orthorhombic Na3VO4 in No. 31 by r2SCAN => E_form -2.3 eV per atom [experiment: Na3VO4 (phase not stated): formation enthalpy -420 kcal/mol, or -2.28 eV/atom (298 K)]
rhombohedral BaZn(CO3)2 in No. 148, (10-14) surface by r²SCAN+rVV10 => surface formation energy 0.5 J/m2
sulvanite Cu3VS4 by HSE06 => theoretical minimum direct energy gap 2.38 eV
monoclinic Ag2B2TeSe3 in No. 5 by HSE06 => volume per atom 20 Å³ per atom
monoclinic Zn2GeSiN4 in No. 4 by G0W0@HSE06 => minimum direct energy gap Eg from HSE06-based G₀W₀ 4.74 eV, G0W0 offset of the lowest direct gap above the band gap (HSE06 starting point) 0.00 eV
tetragonal Ba3Lu2O7 in No. 139 by r2SCAN => shear modulus 56 GPa, modulus of elasticity 142 GPa
cubic Li2AgSb in No. 216 by r2SCAN => magnetic moment per atom 0.0 μ_B/atom
CaMoO3 in Pnma, (100) surface by r2SCAN => surface formation energy 1.4 J/m2
Fe9Ge in C2/m, double counting: fixed, bands: pbesol, kelvin: 600 by PBEsol+DMFT at 600 K with a fixed double counting => magnetic-ion contribution to the states at the poorer edge of the DMFT gap (0 if there is no gap or a wide band sets it) 0.00 %
Cs4AsH in C2/c by HSE06 => volume per atom 47 Å³ per atom
CaZrN2 in R-3m by derived from r²SCAN and from AFQMC on cohesion (with the RPA's size correction) => AFQMC cohesive energy density 0.4651 eV/Å³
Sc6IrO12 in R-3, (0001) surface by r2SCAN => surface formation energy 0.9 J/m2
CuIn3P2S2 in P-4m2 by r2SCAN => volume per atom 23 Å³ per atom
monoclinic CaCrF5 in No. 15, (10-2) surface by r²SCAN+U => surface formation energy 0.6 J/m2
wurtz-stannite Cu2MgSiS4 by r2SCAN => E_form -0.9 eV per atom
hexagonal Co3Ga in No. 194 by the RPA on formation and cohesion (on r²SCAN's orbitals) => E_coh (RPA) 3.88 eV per atom